{"formula": "BaPtIn3", "sg": "P4/nmm", "case": "neutral vacancy on the indium sublattice (VIn) (next to 4 Pt), 30-atom cell, from the pure elements", "xc": "rMS-RPBEl", "remark": "doubtful: it includes the strain energy of another functional's geometry", "E_form [eV]": 2.17}
{"formula": "WMo2Cr", "sg": "P4/mmm", "xc": "PBEsol", "formation enthalpy [eV/atom]": 0.06}